Computed values

At the PBEsol on HSE06 geometries level, an iridium interstitial defect (Ir_i) in alpha-quartz silicon dioxide (charge +2, spin 1/2, about C1 symmetry, nucleus: Si with 4 O at 1.58 to 1.68 Å, 2.94 Å from the atom with the most spin) (remark: the isotropic part lacks core polarization) shows a ²⁹Si isotropic hyperfine coupling constant of 3.57 MHz and an anisotropic ²⁹Si hyperfine constant b (A∥ = a + 2b) of 0.56 MHz.
At the harmonic transition-state theory on RPBE//rev-vdW-DF2 level, the reaction Ru(EtCp)(dmpd)* → Ru(EtCp)* + dmpd* on Ru(10-15) precovered with 5.9 CO per nm² (1.69 nm² cell, dmpd: 2,4-dimethylpentadienyl) (remark: the barrier may be too high, as the path starts above the reactants' lowest state; any barrier to entering the layer is left out; only an estimate, as no saddle converged; may be too fast, as any rise to the separated fragments isn't counted) shows a log10 of the reactive sticking coefficient at 300 °C, neglecting site blocking by the layer of -13.3.
At the r²SCAN+rVV10 level, the etch step (*Si)(*SiH)SiF2 + HF(g) + HF(g) → (*Si)SiF3 + *SiH2 + HF(g) (HF breaking the Si-Si chain bond, with a second HF as the proton's relay; once the site has reacted with 1 HF) on Si(110) surface with each topmost Si atom bonded to one H atom (1.25 nm² cell) (remark: its k-points omit Γ, so the gap may be too wide; other bonds change too) shows a calculated E_g (thin slab with surface states, after the step, any gaseous product desorbed) of 2.01 eV.
According to DFT-r2SCAN, (111) cleavage through a layer of substitutional Hf on Co sites in CoSi2 (cobalt disilicide) (space group No. 225) (fluorite-type structure, 2.05 Hf per nm² or 1 per 4 primitive cells of the plane, neutral cell, cut between atomic planes 1.53 Å apart, with Si outermost on both sides, with Hf on the relaxed surface after cleaving) has an E_vac − E_F (of the face with Hf) of 4.64 eV.
At the DFT-HSE06 level, the complex formed by a magnesium-site vacancy and a lithium dopant on a magnesium site (VMg–LiMg) in MgO (magnesia) (space group No. 225) (charge -1, spin 1, about C2v symmetry, nucleus: Mg with 6 O at 2.03 to 2.15 Å, 2.1 Å from the atom with the most spin, mean of 2 alike) (remark: the isotropic part lacks core polarization) shows a ²⁵Mg Fermi contact term a_iso of 1.26 MHz and an anisotropic ²⁵Mg hyperfine coupling constant b (A∥ = a + 2b) of -0.14 MHz.
According to DFT-r2SCAN, diffusion of the pair of substitutional Si and a vacancy on Ni sites along the Σ5 (310)[001] symmetric tilt grain boundary in CsCl-type NiAl (remark: not checked against measurements; a lower path may exist) has a migration barrier E_m, [001] direction of 0.99 eV.
According to rev-vdW-DF2//r²SCAN+rVV10, the etch step (*Si)2CH2 + H(g) → (*Si)CH3 + *Si• (H• breaking the C-Si back bond, from the C side; once the site has reacted with 1 H2) on 4H-SiC(000-1), with one H on each top C atom (0.98 nm² cell) (remark: not checked against measurements; on the hexagonally stacked one of this polytype's two terraces) has an adsorption energy of the pre-reaction complex (negative if exothermic) of -0.10 eV and a reaction energy from separated reactants to product of -1.77 eV.
According to DFT-HSE06, Be on Ga's site next to interstitial F in wurtzite GaN (space group P63mc) (charge -1, spin 1/2, about Cs symmetry, nucleus: Ga with 4 N at 1.87 to 1.96 Å, 1.87 Å from the atom with the most spin) (remark: the isotropic part lacks core polarization) has a ⁶⁹Ga principal hyperfine coupling constant (smallest in magnitude) of -99.1 MHz, an intermediate-magnitude principal value of the ⁶⁹Ga hyperfine tensor of -102 MHz and a ⁶⁹Ga principal hyperfine coupling constant (largest in magnitude) of -104 MHz.
At the rev-vdW-DF2 level, an ordered monolayer of the alkyne C14H26 (C-H* + R-C≡CH → C-CH=CHR*, R = dodecyl) on diamond(111), with one H on each top C atom (remark: not checked against measurements; a small difference, which magnifies errors) shows a reaction energy ΔE_r per molecule inserted into the monolayer (from 3.65 to 4.56 molecules/nm², negative if downhill) of -2.5 eV and a reaction energy ΔE_r per molecule inserted into the monolayer (from 4.56 to 5.21 molecules/nm², negative if downhill) of -2.0 eV.
According to HSE06 on r²SCAN geometries, an In atom (bonded to 6 O; 3.31 Å from the defect) at an O vacancy holding two H (charge +2; as one H on metal and a hydroxyl; the missing O was bonded to 2 In and 2 Zn; nearest metals Zn at 1.9 Å, Zn at 1.9 Å, In at 2.6 Å, In at 2.9 Å and Zn at 3.3 Å) in a-In-Zn-O (cation ratio In:Zn = 1:5) (remark: such values missed their lab check, which had only other elements; a learned potential made the glass) has a ¹¹⁵In nuclear quadrupole coupling constant (C_Q) of -289 MHz.
At the rev-vdW-DF2 on r²SCAN+rVV10 geometries level, the reaction S-S + HBr → S-Br + H-S of one molecule with one S-S bond in a-GeS2 (at one 2.06 Å bond picked as typical, with the attacked S bonded to 1 S and 1 Ge, and the leaving S to 1 S and 1 Ge at an angle of 94° to the bond) (remark: the same calculation in r2SCAN+rVV10 missed its lab check on reaction energies; a learned potential made the glass) shows a Δ_rE relative to the infinitely separated molecule and glass, negative if exoergic of 0.00 eV.
At the B2GP-PLYP-D3(BJ)//ωB97X-D3(BJ) level, gaseous VHEt3 (name: triethylhydridovanadium) (remark: not checked against measurements) shows an IP_vert of 6.89 eV, an ionization energy (adiabatic, cation rearranged) of 5.68 eV, a vertical electron affinity (VEA) of 0.85 eV and an adiabatic electron affinity E_ea of 1.46 eV.